(100) rock salt zirconium(III) nitride surface, slab: large by RPBE => E_ads(F) from RPBE -2.083 eV